Relaxed structures from a DFT study of these cases:
- a 2-atom Mo cluster on α-cristobalite SiO2(101) with 2.4 OSiMe3 and 2.4 OH per nm²
- a single Mo adatom on α-cristobalite SiO2(101) with 2.4 OSiMe3 and 2.4 OH per nm²
- a 3-atom Mo cluster on α-cristobalite SiO2(101) with 2.4 OSiMe3 and 2.4 OH per nm²
- a 4-atom Mo cluster on α-cristobalite SiO2(101) with 2.4 OSiMe3 and 2.4 OH per nm²
- a 5-atom Mo cluster on α-cristobalite SiO2(101) with 2.4 OSiMe3 and 2.4 OH per nm²
- a 6-atom Mo cluster on α-cristobalite SiO2(101) with 2.4 OSiMe3 and 2.4 OH per nm²

They can include metastable forms and reference structures, such as a clean host or a free molecule. Learned potentials proposed many of the starting structures, and made any amorphous part.

A slab (C12H48Mo3O64Si36), relaxed in r2SCAN+rVV10 with the first 40 atoms held:
163
Lattice="12.8567 0 0 -2.0524 12.6918 0 0 0 30.6" pbc="T T F"
H 7.08 2.814 2
H 3.353 5.987 2
H -0.375 9.16 2
H 8.755 12.333 2
H 1.73 0.184 2.474
H 10.859 3.357 2.474
H 7.132 6.53 2.474
H 3.405 9.703 2.474
O 5.86 1.102 3.332
O 2.133 4.275 3.332
O 11.262 7.448 3.332
O 7.535 10.621 3.332
Si 6.589 2.542 3.355
Si 2.862 5.715 3.355
Si -0.866 8.888 3.355
Si 8.264 12.061 3.355
Si 2.254 0.294 3.843
O 9.266 0.518 3.774
Si 11.383 3.467 3.843
O 5.539 3.691 3.774
Si 7.656 6.64 3.843
O 1.812 6.864 3.774
Si 3.929 9.813 3.843
O 10.942 10.037 3.774
O 0 2.816 3.898
O 9.129 5.989 3.898
O 5.402 9.162 3.898
O 1.675 12.335 3.898
Si 5.232 0.017 4.345
O 2.383 1.84 4.29
Si 1.505 3.19 4.345
O 11.512 5.013 4.29
Si 10.634 6.363 4.345
O 7.785 8.186 4.29
Si 6.907 9.536 4.345
O 4.058 11.358 4.29
O 7.806 2.577 4.414
O 4.078 5.75 4.414
O 0.351 8.923 4.414
O 9.48 12.096 4.414
Si 9.096 1.724 4.828
Si 5.376 4.891 4.848
Si 1.648 8.069 4.841
O 10.413 2.661 4.87
O 6.682 5.843 4.866
O 2.961 9.007 4.863
Si 10.785 11.237 4.863
O -0.777 12.201 4.863
O 5.304 0.642 5.826
O 10.675 6.988 5.834
O 1.547 3.786 5.857
O 6.919 10.133 5.857
O 8.788 1.139 6.293
O 5.176 4.296 6.335
O 1.406 7.48 6.319
O 10.651 10.689 6.383
O 2.165 11.352 7.147
O 0.435 1.865 7.24
O 9.57 5.045 7.191
Si 4.837 0.144 7.291
Si 1.103 3.344 7.343
Si 10.218 6.526 7.31
O 5.849 8.208 7.283
Si 6.486 9.693 7.355
O 11.004 0.577 7.524
Si 9.51 1.161 7.722
O 3.593 6.914 7.671
O 3.707 1.187 7.798
O 7.337 3.76 7.785
Si 5.823 4.316 7.815
Si 2.102 7.527 7.774
O -0.007 4.354 7.936
O 9.099 7.535 7.881
Si -1.61 10.675 7.896
O -0.074 10.238 7.963
O 5.382 10.705 7.968
Si 12.42 0.905 8.186
O 6.096 0.235 8.3
O 9.654 2.658 8.325
Si 8.85 4.064 8.262
O 11.486 6.55 8.306
Si 5.054 7.216 8.289
O 7.76 9.738 8.346
O 2.343 3.335 8.376
O 5.861 5.819 8.418
O 2.19 9.017 8.373
Si 1.49 10.493 8.375
O -1.724 12.205 8.522
O 8.695 0.229 8.731
O 1.235 6.578 8.747
Si 3.618 2.432 8.808
O 4.94 3.358 8.768
Si -0.111 5.696 8.844
O 10.346 9.683 8.784
Si 8.983 8.819 8.869
Si 5.278 12.053 8.862
O 12.259 1.535 9.7
O 1.776 11.278 9.712
H 11.83 2.389 9.836
O 8.951 4.678 9.758
O 4.981 7.825 9.791
H 8.512 5.513 9.945
H 4.529 8.665 9.921
O 3.422 1.848 10.312
O -0.306 5.282 10.386
O 8.723 8.281 10.354
O 5.122 11.723 10.425
H -0.115 8.415 10.545
H 7.645 2.171 10.614
H 11.05 8.028 10.901
Mo -1.192 12.669 10.905
H 5.977 1.74 10.968
H 9.891 0.543 11.197
H 3.78 4.803 11.185
H 6.723 6.055 11.211
H 6.405 9.859 11.192
H 0.902 3.452 11.346
C -0.789 7.967 11.28
C 6.993 1.716 11.365
Mo 1.1 12.178 11.394
H 2.174 6.769 11.518
H 5.193 3.867 11.665
Si -0.226 6.257 11.744
Si 5.505 12.67 11.75
Si 3.142 2.492 11.84
Si 8.014 8.078 11.843
C 4.146 4.063 11.902
C 9.398 0.033 12.027
H 8.229 5.57 12.03
C 7.432 6.314 12.004
C 6.562 9.215 12.056
H 7.817 11.747 12.13
C 1.35 2.876 12.158
H -0.722 8.585 12.187
H 5.641 8.653 12.219
Mo -0.748 11.132 12.221
H 7.033 2.355 12.251
C 1.526 6.451 12.339
H 0.745 1.979 12.356
H 1.293 10.772 12.447
H 10.509 5.384 12.647
H 1.953 5.553 12.781
H 9.623 0.599 12.936
H 4.105 4.524 12.892
H 6.884 6.229 12.947
H 6.728 9.855 12.923
H 3.56 11.685 12.944
C 11.54 5.436 13.005
H 9.651 9.498 13.005
C 3.803 1.291 13.109
H 1.283 3.481 13.069
H 1.552 7.244 13.092
H 3.497 0.196 13.222
H 4.891 1.325 13.171
H 11.874 4.413 13.192
H 10.106 7.795 13.194
C 9.263 8.483 13.161
C 4.594 11.94 13.198
H 5.066 11.018 13.537
H 11.544 5.969 13.958
H 4.575 12.631 14.044
H 3.405 1.644 14.067
H 8.774 8.465 14.139

A slab (C12H48Mo3O64Si36, net moment 2 μB), relaxed in r2SCAN+rVV10 with the first 40 atoms held:
163
Lattice="12.8567 0 0 -2.0524 12.6918 0 0 0 30.6" pbc="T T F"
H 7.08 2.814 2
H 3.353 5.987 2
H -0.375 9.16 2
H 8.755 12.333 2
H 1.73 0.184 2.474
H 10.859 3.357 2.474
H 7.132 6.53 2.474
H 3.405 9.703 2.474
O 5.86 1.102 3.332
O 2.133 4.275 3.332
O 11.262 7.448 3.332
O 7.535 10.621 3.332
Si 6.589 2.542 3.355
Si 2.862 5.715 3.355
Si -0.866 8.888 3.355
Si 8.264 12.061 3.355
Si 2.254 0.294 3.843
O 9.266 0.518 3.774
Si 11.383 3.467 3.843
O 5.539 3.691 3.774
Si 7.656 6.64 3.843
O 1.812 6.864 3.774
Si 3.929 9.813 3.843
O 10.942 10.037 3.774
O 0 2.816 3.898
O 9.129 5.989 3.898
O 5.402 9.162 3.898
O 1.675 12.335 3.898
Si 5.232 0.017 4.345
O 2.383 1.84 4.29
Si 1.505 3.19 4.345
O 11.512 5.013 4.29
Si 10.634 6.363 4.345
O 7.785 8.186 4.29
Si 6.907 9.536 4.345
O 4.058 11.358 4.29
O 7.806 2.577 4.414
O 4.078 5.75 4.414
O 0.351 8.923 4.414
O 9.48 12.096 4.414
Si 9.105 1.722 4.837
Si 5.377 4.893 4.845
Si 1.649 8.069 4.844
O 10.41 2.674 4.865
O 6.681 5.847 4.865
O 2.957 9.018 4.866
Si 10.777 11.229 4.851
O -0.778 12.19 4.868
O 5.24 0.654 5.831
O 1.568 3.807 5.838
O 10.661 6.995 5.838
O 6.918 10.171 5.836
O 8.905 1.115 6.312
O 5.184 4.305 6.333
O 1.435 7.505 6.338
O 10.588 10.574 6.32
O 9.508 5.133 7.24
O 5.762 8.305 7.248
Si 4.77 0.269 7.327
O 0.363 2.007 7.303
Si 1.084 3.451 7.334
Si 10.188 6.596 7.33
Si 6.428 9.777 7.322
O 2.023 11.496 7.256
O 11.063 0.577 7.769
Si 9.575 1.196 7.777
O 7.328 3.772 7.811
Si 5.832 4.375 7.811
O -0.001 4.541 7.811
O 3.577 6.934 7.771
Si 2.098 7.577 7.808
O -0.131 10.06 7.84
Si -1.618 10.688 7.798
O 3.687 1.327 7.888
O 9.096 7.659 7.88
O 5.342 10.825 7.89
O -1.48 12.247 8.179
O 6.041 0.31 8.312
Si 12.559 0.9 8.27
O 9.693 2.725 8.29
Si 8.839 4.094 8.289
O 5.923 5.905 8.346
Si 5.069 7.275 8.289
O 7.682 9.814 8.337
Si 1.364 10.464 8.313
O 2.315 3.487 8.374
O 11.434 6.635 8.352
O 2.23 9.1 8.361
O 8.65 0.331 8.757
O 4.914 3.505 8.798
Si -0.138 5.777 8.838
O 1.171 6.729 8.81
O 10.28 9.848 8.82
Si 5.248 12.139 8.842
Si 3.575 2.602 8.886
Si 8.921 8.935 8.856
O 12.624 1.382 9.841
O 8.928 4.673 9.798
O 5.086 7.875 9.797
O 1.438 11.154 9.804
H 0.953 12.017 9.93
H 4.68 8.732 9.962
H 12.345 2.275 10.08
H 8.287 5.332 10.081
O -0.299 5.222 10.341
O 3.366 2.121 10.398
O 8.709 8.498 10.389
O 5.058 11.734 10.38
H 7.435 2.139 10.499
H -0.475 8.19 10.455
H 5.76 1.766 10.916
H 10.769 7.616 10.912
H 6.724 6.173 11.006
H 3.783 5.125 11.084
H 6.308 9.957 11.219
C 6.786 1.735 11.281
C -1.065 7.745 11.264
Mo 10.709 10.36 11.255
H 9.638 0.811 11.459
H 0.904 3.61 11.477
H 5.223 4.229 11.57
H 1.985 6.92 11.595
Mo -1.682 12.38 11.57
Si 7.337 0.012 11.736
Mo 0.094 10.901 11.728
C 4.183 4.434 11.831
Si -0.331 6.119 11.758
Si 7.929 8.183 11.841
Si 3.231 2.831 11.908
C 7.349 6.416 11.87
H 8.16 5.693 11.977
H 6.867 2.407 12.14
H -1.029 8.446 12.126
C 6.496 9.33 12.089
C 9.14 0.147 12.172
H 7.654 11.907 12.17
C 1.427 3.073 12.269
H 5.586 8.766 12.302
H 0.963 2.085 12.395
C 1.369 6.508 12.399
H 10.44 5.091 12.536
H 6.705 6.289 12.745
H 4.175 4.948 12.795
H 1.902 5.671 12.839
H 3.201 11.862 12.75
H 6.691 9.992 12.934
C 11.446 5.195 12.952
C 4.248 11.916 13.06
H 9.25 0.595 13.164
H 3.375 0.756 13.208
H 4.956 1.567 13.209
C 3.882 1.728 13.243
H 1.288 3.607 13.211
H 11.826 4.192 13.152
H 1.268 7.29 13.159
C 9.142 8.435 13.231
H 9.932 7.686 13.271
H 9.61 9.436 13.264
H 4.586 10.899 13.262
H 11.37 5.721 13.906
H 4.285 12.472 13.999
H 3.64 2.185 14.209
H 8.571 8.36 14.163

A slab (C12H48Mo3O64Si36, net moment 2 μB), relaxed in r2SCAN+rVV10 with the first 40 atoms held:
163
Lattice="12.8567 0 0 -2.0524 12.6918 0 0 0 30.6" pbc="T T F"
H 7.08 2.814 2
H 3.353 5.987 2
H -0.375 9.16 2
H 8.755 12.333 2
H 1.73 0.184 2.474
H 10.859 3.357 2.474
H 7.132 6.53 2.474
H 3.405 9.703 2.474
O 5.86 1.102 3.332
O 2.133 4.275 3.332
O 11.262 7.448 3.332
O 7.535 10.621 3.332
Si 6.589 2.542 3.355
Si 2.862 5.715 3.355
Si -0.866 8.888 3.355
Si 8.264 12.061 3.355
Si 2.254 0.294 3.843
O 9.266 0.518 3.774
Si 11.383 3.467 3.843
O 5.539 3.691 3.774
Si 7.656 6.64 3.843
O 1.812 6.864 3.774
Si 3.929 9.813 3.843
O 10.942 10.037 3.774
O 0 2.816 3.898
O 9.129 5.989 3.898
O 5.402 9.162 3.898
O 1.675 12.335 3.898
Si 5.232 0.017 4.345
O 2.383 1.84 4.29
Si 1.505 3.19 4.345
O 11.512 5.013 4.29
Si 10.634 6.363 4.345
O 7.785 8.186 4.29
Si 6.907 9.536 4.345
O 4.058 11.358 4.29
O 7.806 2.577 4.414
O 4.078 5.75 4.414
O 0.351 8.923 4.414
O 9.48 12.096 4.414
Si 9.108 1.721 4.841
Si 5.377 4.893 4.846
Si 1.649 8.068 4.838
O 10.408 2.678 4.864
O 6.681 5.848 4.866
O 2.955 9.018 4.867
Si 10.779 11.23 4.851
O -0.778 12.193 4.867
O 5.242 0.687 5.815
O 1.522 3.813 5.84
O 10.659 7.007 5.83
O 6.909 10.166 5.839
O 8.939 1.107 6.317
O 5.186 4.307 6.337
O 1.44 7.478 6.323
O 10.625 10.559 6.317
O 2.058 11.483 7.175
Si 4.787 0.259 7.301
O 9.584 5.156 7.302
Si 10.237 6.633 7.343
O 5.865 8.272 7.304
Si 6.478 9.769 7.344
O 0.389 2.031 7.382
Si 1.093 3.477 7.362
O 3.641 6.914 7.681
O 11.102 0.567 7.795
Si 9.613 1.188 7.784
O 7.375 3.788 7.754
Si 5.863 4.342 7.803
Si 2.165 7.555 7.76
O -0.072 10.045 7.845
Si -1.562 10.684 7.786
O 3.679 1.274 7.896
O 0.046 4.571 7.908
O 9.152 7.694 7.908
O 5.366 10.78 7.94
O -1.415 12.246 8.146
Si 1.446 10.441 8.243
O 6.074 0.298 8.261
Si 12.596 0.895 8.322
O 9.703 2.717 8.294
O 2.398 3.525 8.312
Si 8.87 4.096 8.298
O 11.524 6.728 8.31
Si 5.102 7.242 8.293
O 2.321 9.086 8.276
O 7.758 9.866 8.32
O 5.924 5.854 8.394
O 8.682 0.303 8.748
Si 3.595 2.581 8.847
O 4.983 3.404 8.774
O 1.267 6.747 8.817
O 10.344 9.885 8.836
Si 5.265 12.134 8.835
Si -0.087 5.858 8.868
Si 8.984 8.981 8.874
O 1.603 11.215 9.682
O 8.885 4.65 9.82
O 5.027 7.836 9.802
O -0.171 1.358 9.875
H 4.666 8.718 9.93
H 8.258 5.338 10.062
H 7.427 2.167 10.279
O 3.285 2.111 10.371
O -0.31 5.466 10.407
H -0.376 8.483 10.435
O 8.718 8.543 10.393
O 5.031 11.8 10.386
H 12.526 0.605 10.518
H 1.531 10.737 10.548
H 3.282 5.252 10.553
Mo -0.055 12.445 10.816
H 5.805 1.9 10.921
H 10.815 8.026 10.876
H 4.867 4.632 11.041
H 6.709 6.263 11.025
H 6.254 9.961 11.111
C 6.867 1.849 11.161
C -1.016 8.093 11.234
H 0.686 3.514 11.411
C 3.826 4.739 11.352
Mo -1.687 10.71 11.379
H 9.662 1.089 11.648
H 7.706 12.03 11.605
Si 7.384 0.136 11.682
Si 3.113 3.067 11.771
Si -0.391 6.412 11.772
H 1.98 7.099 11.797
Si 7.926 8.27 11.836
H 7.081 2.578 11.949
C 7.337 6.503 11.887
H 8.149 5.78 11.979
C 6.487 9.427 12.031
C 9.217 0.175 12.051
H -0.926 8.76 12.122
C 1.311 3.09 12.197
H 3.813 5.39 12.228
H 5.592 8.882 12.337
H 0.97 2.064 12.386
H 10.323 5.431 12.49
C 1.274 6.714 12.536
H 6.702 6.375 12.769
H 6.705 10.176 12.794
Mo -0.137 11.674 12.753
H 3.238 12.142 12.765
C 11.317 5.529 12.931
H 1.707 5.828 12.996
H 9.42 0.159 13.125
H 5.133 2.451 13.114
H 1.154 3.653 13.121
H 11.692 4.519 13.111
C 4.288 12.187 13.076
C 4.053 2.346 13.201
C 9.117 8.573 13.23
H 9.543 9.588 13.207
H 3.814 1.286 13.323
H 1.163 7.481 13.31
H 9.942 7.863 13.264
H 4.587 11.182 13.379
H 11.226 6.033 13.895
H 6.403 0.145 13.953
H 3.734 2.868 14.109
H 8.569 8.488 14.174

A slab (C12H48Mo3O64Si36, net moment 2 μB), relaxed in PBEsol with the first 40 atoms held:
163
Lattice="12.8567 0 0 -2.0524 12.6918 0 0 0 30.6" pbc="T T F"
H 7.08 2.814 2
H 3.353 5.987 2
H -0.375 9.16 2
H 8.755 12.333 2
H 1.73 0.184 2.474
H 10.859 3.357 2.474
H 7.132 6.53 2.474
H 3.405 9.703 2.474
O 5.86 1.102 3.332
O 2.133 4.275 3.332
O 11.262 7.448 3.332
O 7.535 10.621 3.332
Si 6.589 2.542 3.355
Si 2.862 5.715 3.355
Si -0.866 8.888 3.355
Si 8.264 12.061 3.355
Si 2.254 0.294 3.843
O 9.266 0.518 3.774
Si 11.383 3.467 3.843
O 5.539 3.691 3.774
Si 7.656 6.64 3.843
O 1.812 6.864 3.774
Si 3.929 9.813 3.843
O 10.942 10.037 3.774
O 0 2.816 3.898
O 9.129 5.989 3.898
O 5.402 9.162 3.898
O 1.675 12.335 3.898
Si 5.232 0.017 4.345
O 2.383 1.84 4.29
Si 1.505 3.19 4.345
O 11.512 5.013 4.29
Si 10.634 6.363 4.345
O 7.785 8.186 4.29
Si 6.907 9.536 4.345
O 4.058 11.358 4.29
O 7.806 2.577 4.414
O 4.078 5.75 4.414
O 0.351 8.923 4.414
O 9.48 12.096 4.414
Si 9.109 1.721 4.854
O 10.415 2.677 4.881
Si 5.379 4.893 4.855
O 6.688 5.848 4.882
Si 1.651 8.068 4.852
O 2.963 9.017 4.883
Si 10.779 11.226 4.867
O -0.773 12.19 4.884
O 5.251 0.64 5.85
O 1.576 3.813 5.846
O 6.926 10.187 5.836
O 10.658 6.989 5.852
O 8.923 1.13 6.349
O 1.411 7.501 6.349
O 10.591 10.567 6.346
O 5.17 4.31 6.351
O 0.346 2.033 7.315
O 9.506 5.163 7.324
O 5.79 8.321 7.269
Si 6.443 9.803 7.332
O 2.016 11.508 7.304
Si 4.777 0.277 7.362
Si 1.094 3.468 7.353
Si 10.208 6.621 7.367
O 3.591 6.921 7.714
Si 9.571 1.223 7.834
O 7.326 3.775 7.813
Si 5.831 4.396 7.83
O 0.01 4.568 7.837
Si 2.115 7.582 7.806
Si -1.597 10.708 7.826
O 11.064 0.597 7.859
O 3.704 1.362 7.908
O 9.127 7.703 7.925
O -0.121 10.046 7.877
O 5.347 10.85 7.898
O -1.447 12.277 8.171
Si 12.579 0.926 8.313
Si 5.063 7.287 8.292
O 7.71 9.876 8.34
O 6.041 0.323 8.373
O 9.685 2.751 8.368
O 2.317 3.504 8.411
Si 8.815 4.117 8.359
O 5.945 5.929 8.37
O 11.465 6.674 8.386
O 2.272 9.104 8.364
Si 1.377 10.463 8.37
O 8.646 0.355 8.825
Si 3.588 2.623 8.929
O 4.922 3.545 8.852
Si -0.11 5.801 8.878
O 1.211 6.746 8.852
Si 8.93 8.985 8.896
O 10.3 9.901 8.899
Si 5.252 12.139 8.892
O 4.999 7.882 9.805
O -0.132 1.39 9.891
O 8.84 4.666 9.891
H 4.607 8.764 9.923
O 1.453 11.117 9.875
H 8.29 5.436 10.108
H 0.793 11.913 10.101
H 12.458 2.291 10.159
O -0.275 5.249 10.392
H -0.636 8.164 10.408
O 8.663 8.556 10.429
O 5.073 11.661 10.421
O 3.397 2.151 10.453
H 7.629 2.057 10.819
H 5.881 1.742 11
H 10.672 7.597 11.096
H 3.92 5.129 11.312
C -1.119 7.761 11.317
Mo 10.727 10.36 11.295
C 6.862 1.627 11.485
H 6.138 9.891 11.479
Mo -1.443 12.358 11.504
H 0.965 3.692 11.564
H 2.009 7.033 11.565
H 9.752 0.003 11.718
Mo 0.148 10.766 11.728
H 5.333 4.146 11.78
H 7.209 6.084 11.819
Si -0.291 6.171 11.808
Si 5.209 12.537 11.862
Si 3.273 2.805 11.996
C 4.285 4.377 12.029
H 5.605 8.282 12.029
Si 8.063 8.395 11.994
H -0.983 8.527 12.141
H 8.972 6.054 12.175
C 6.35 9.075 12.186
H 6.863 2.227 12.41
C 1.472 3.114 12.351
C 1.418 6.609 12.393
C 8.025 6.575 12.38
H 0.959 2.138 12.475
C 6.958 12.476 12.505
H 10.618 4.887 12.64
H 2.985 11.746 12.65
H 1.981 5.766 12.817
H 9.44 10.395 12.935
H 4.268 4.831 13.034
H 7.223 11.508 12.951
C 4.02 11.709 13.032
C 11.578 5.221 13.065
H 3.293 0.646 13.158
H 1.325 7.393 13.166
C 9.209 9.301 13.171
H 6.23 9.47 13.207
H 4.298 10.653 13.167
H 9.133 0.553 13.286
H 4.921 1.396 13.266
C 3.844 1.6 13.282
H 1.37 3.651 13.308
H 12.113 4.324 13.41
H 7.793 6.43 13.448
H 10.136 8.769 13.441
H 11.367 5.847 13.948
H 4.023 12.187 14.024
H 8.647 9.433 14.114
H 3.584 2.006 14.275

A slab (C12H48Mo3O64Si36, net moment 2 μB), relaxed in rev-vdW-DF2 with the first 40 atoms held:
163
Lattice="12.8567 0 0 -2.0524 12.6918 0 0 0 30.6" pbc="T T F"
H 7.08 2.814 2
H 3.353 5.987 2
H -0.375 9.16 2
H 8.755 12.333 2
H 1.73 0.184 2.474
H 10.859 3.357 2.474
H 7.132 6.53 2.474
H 3.405 9.703 2.474
O 5.86 1.102 3.332
O 2.133 4.275 3.332
O 11.262 7.448 3.332
O 7.535 10.621 3.332
Si 6.589 2.542 3.355
Si 2.862 5.715 3.355
Si -0.866 8.888 3.355
Si 8.264 12.061 3.355
Si 2.254 0.294 3.843
O 9.266 0.518 3.774
Si 11.383 3.467 3.843
O 5.539 3.691 3.774
Si 7.656 6.64 3.843
O 1.812 6.864 3.774
Si 3.929 9.813 3.843
O 10.942 10.037 3.774
O 0 2.816 3.898
O 9.129 5.989 3.898
O 5.402 9.162 3.898
O 1.675 12.335 3.898
Si 5.232 0.017 4.345
O 2.383 1.84 4.29
Si 1.505 3.19 4.345
O 11.512 5.013 4.29
Si 10.634 6.363 4.345
O 7.785 8.186 4.29
Si 6.907 9.536 4.345
O 4.058 11.358 4.29
O 7.806 2.577 4.414
O 4.078 5.75 4.414
O 0.351 8.923 4.414
O 9.48 12.096 4.414
Si 9.106 1.718 4.853
O 10.417 2.674 4.892
Si 5.379 4.889 4.863
O 6.689 5.849 4.891
Si 1.649 8.064 4.861
O 2.964 9.017 4.893
Si 10.779 11.225 4.873
O -0.77 12.19 4.894
O 5.242 0.659 5.843
O 1.579 3.825 5.844
O 10.655 7.006 5.85
O 6.911 10.181 5.847
O 8.89 1.091 6.329
O 5.187 4.28 6.354
O 1.41 7.483 6.358
O 10.591 10.562 6.354
Si 4.769 0.272 7.349
O 0.37 1.987 7.267
Si 1.079 3.447 7.341
O 9.5 5.131 7.258
O 5.75 8.302 7.263
Si 6.411 9.786 7.342
O 2.032 11.483 7.281
Si 10.182 6.603 7.354
O 11.081 0.523 7.764
Si 9.593 1.171 7.79
Si 5.845 4.355 7.84
O -0.032 4.528 7.821
O 3.578 6.87 7.756
Si 2.1 7.54 7.828
Si -1.602 10.679 7.841
O 3.665 1.325 7.911
O 7.342 3.725 7.856
O 9.077 7.663 7.922
O -0.116 10.024 7.894
O 5.312 10.833 7.92
O -1.435 12.244 8.227
Si 12.575 0.897 8.278
O 9.752 2.71 8.293
Si 8.865 4.07 8.321
Si 5.062 7.252 8.304
O 6.041 0.344 8.352
O 2.297 3.496 8.411
O 5.96 5.898 8.367
O 11.432 6.65 8.389
O 2.272 9.069 8.386
O 7.667 9.841 8.371
Si 1.394 10.44 8.357
O 8.668 0.328 8.803
O 4.912 3.505 8.847
Si 3.562 2.6 8.927
Si -0.15 5.757 8.876
O 1.179 6.702 8.861
Si 8.897 8.942 8.909
O 10.277 9.854 8.884
Si 5.243 12.15 8.89
O -0.216 1.419 9.842
O 8.982 4.629 9.847
O 5.035 7.846 9.825
O 1.512 11.12 9.863
H 4.556 8.678 9.982
H 1.063 12.01 10.012
H 12.233 2.275 10.074
H 8.299 5.238 10.174
O -0.322 5.179 10.379
O 5.051 11.758 10.443
O 3.361 2.112 10.451
O 8.671 8.532 10.46
H 7.539 2.192 10.583
H -0.62 8.164 10.593
H 5.831 1.842 10.948
H 6.743 6.107 10.936
H 10.62 7.48 10.966
H 3.647 5.174 11.096
C 6.853 1.792 11.346
H 6.176 9.911 11.274
Mo 10.723 10.303 11.267
H 9.734 0.652 11.443
C -1.229 7.652 11.363
H 0.832 3.532 11.543
H 5.142 4.336 11.574
Mo -1.516 12.306 11.623
Si 7.362 0.047 11.806
C 4.089 4.501 11.848
Si -0.436 6.039 11.831
C 7.303 6.361 11.849
H 1.891 6.872 11.752
Mo 0.157 10.826 11.772
Si 7.843 8.15 11.895
Si 3.204 2.854 11.961
H 8.143 5.668 12.011
C 6.385 9.278 12.144
C 9.178 0.132 12.239
H 6.919 2.461 12.22
C 1.388 3.027 12.342
H -1.259 8.31 12.261
H 5.48 8.691 12.365
H 7.628 11.859 12.393
H 0.961 2.018 12.489
H 10.358 4.848 12.471
C 1.233 6.481 12.545
H 6.603 6.198 12.685
H 4.069 5.024 12.817
H 3.21 11.911 12.852
C 11.325 5.037 12.963
H 6.579 9.939 13
H 1.755 5.665 13.054
H 9.3 0.72 13.164
H 11.768 4.065 13.217
C 4.267 11.979 13.155
H 3.486 0.79 13.285
H 5.008 1.732 13.313
C 3.916 1.805 13.323
H 1.245 3.574 13.286
H 1.082 7.299 13.27
H 9.77 7.593 13.431
C 8.994 8.365 13.354
H 9.485 9.36 13.374
H 4.612 10.964 13.39
H 11.136 5.578 13.904
H 4.312 12.572 14.081
H 3.615 2.255 14.285
H 8.37 8.306 14.264

A slab (C12H48Mo3O64Si36, net moment 2 μB), relaxed in PBEsol with the first 40 atoms held:
163
Lattice="12.8567 0 0 -2.0524 12.6918 0 0 0 30.6" pbc="T T F"
H 7.08 2.814 2
H 3.353 5.987 2
H -0.375 9.16 2
H 8.755 12.333 2
H 1.73 0.184 2.474
H 10.859 3.357 2.474
H 7.132 6.53 2.474
H 3.405 9.703 2.474
O 5.86 1.102 3.332
O 2.133 4.275 3.332
O 11.262 7.448 3.332
O 7.535 10.621 3.332
Si 6.589 2.542 3.355
Si 2.862 5.715 3.355
Si -0.866 8.888 3.355
Si 8.264 12.061 3.355
Si 2.254 0.294 3.843
O 9.266 0.518 3.774
Si 11.383 3.467 3.843
O 5.539 3.691 3.774
Si 7.656 6.64 3.843
O 1.812 6.864 3.774
Si 3.929 9.813 3.843
O 10.942 10.037 3.774
O 0 2.816 3.898
O 9.129 5.989 3.898
O 5.402 9.162 3.898
O 1.675 12.335 3.898
Si 5.232 0.017 4.345
O 2.383 1.84 4.29
Si 1.505 3.19 4.345
O 11.512 5.013 4.29
Si 10.634 6.363 4.345
O 7.785 8.186 4.29
Si 6.907 9.536 4.345
O 4.058 11.358 4.29
O 7.806 2.577 4.414
O 4.078 5.75 4.414
O 0.351 8.923 4.414
O 9.48 12.096 4.414
Si 9.112 1.72 4.853
O 10.414 2.681 4.881
Si 5.379 4.892 4.859
O 6.687 5.848 4.883
Si 1.652 8.068 4.851
O 2.963 9.02 4.883
Si 10.781 11.227 4.86
O -0.774 12.195 4.883
O 5.259 0.67 5.834
O 10.651 7.01 5.841
O 6.917 10.174 5.844
O 1.514 3.794 5.857
O 8.958 1.104 6.339
O 10.615 10.543 6.326
O 5.172 4.312 6.359
O 1.44 7.5 6.353
O 2.037 11.51 7.241
Si 4.789 0.282 7.337
O 9.569 5.182 7.35
O 5.856 8.303 7.33
Si 1.101 3.509 7.401
Si 10.229 6.659 7.368
Si 6.477 9.801 7.359
O 0.383 2.067 7.501
O 3.637 6.934 7.719
Si 9.616 1.211 7.82
O 7.372 3.787 7.759
Si 5.864 4.365 7.827
Si 2.163 7.596 7.801
Si -1.558 10.679 7.796
O 11.105 0.57 7.876
O 3.686 1.335 7.891
O 0.051 4.623 7.918
O 9.135 7.721 7.936
O -0.074 10.018 7.857
O 5.367 10.832 7.938
O -1.382 12.256 8.111
O 6.058 0.328 8.334
O 9.728 2.746 8.316
O 2.413 3.587 8.347
Si 8.857 4.109 8.339
O 11.517 6.773 8.342
Si 5.104 7.268 8.331
O 2.333 9.125 8.34
Si 1.422 10.467 8.315
Si 12.608 0.883 8.393
O 5.945 5.884 8.414
O 7.753 9.909 8.35
O 8.671 0.357 8.806
O 4.995 3.451 8.843
Si 3.602 2.619 8.885
Si -0.093 5.897 8.905
O 1.26 6.799 8.874
Si 8.971 9.01 8.913
O 10.342 9.911 8.872
Si 5.268 12.159 8.884
O 1.511 11.248 9.763
O 8.849 4.614 9.882
O 5.038 7.845 9.853
O -0.114 1.189 9.998
H 4.702 8.749 9.976
H 8.232 5.322 10.138
O 3.277 2.108 10.396
O -0.325 5.481 10.447
H -0.42 8.469 10.419
O 8.716 8.585 10.445
O 5.069 11.76 10.432
H 12.504 0.334 10.561
H 7.597 2.175 10.603
H 1.332 10.811 10.668
Mo -0.253 12.425 10.717
H 3.434 5.233 10.821
H 5.879 1.891 10.998
H 10.777 8.033 10.974
H 6.773 6.26 11.131
H 4.981 4.5 11.33
C -1.024 8.115 11.274
H 6.255 10.016 11.327
C 6.908 1.786 11.37
Mo 11.138 10.601 11.357
H 0.712 3.58 11.502
C 3.922 4.63 11.603
Si 7.353 0.028 11.808
H 9.695 0.822 11.771
Si -0.372 6.443 11.818
H 2.017 7.099 11.773
Si 3.116 2.969 11.866
Si 7.962 8.283 11.919
H 8.325 5.797 11.952
C 7.469 6.486 11.958
H 7.633 11.781 12.14
H -0.87 8.81 12.16
C 6.438 9.322 12.159
C 9.151 0.035 12.318
H 7.026 2.435 12.255
C 1.31 3.077 12.276
H 5.555 8.674 12.261
H 0.912 2.053 12.411
H 3.887 5.212 12.538
C 1.316 6.734 12.538
H 10.362 5.428 12.607
Mo -0.321 11.684 12.705
H 3.125 11.983 12.724
H 6.91 6.287 12.888
C 11.373 5.564 13.021
H 1.744 5.83 12.994
H 6.533 9.925 13.074
C 4.167 11.989 13.09
H 5.073 2.122 13.189
H 1.184 3.61 13.233
H 11.781 4.561 13.226
H 9.675 9.652 13.168
H 3.659 1.026 13.277
C 3.978 2.085 13.254
H 1.237 7.511 13.317
C 9.184 8.653 13.274
H 4.447 10.952 13.326
H 9.236 0.265 13.394
H 9.978 7.898 13.358
H 11.296 6.102 13.979
H 4.193 12.571 14.026
H 3.668 2.553 14.203
H 8.642 8.678 14.235
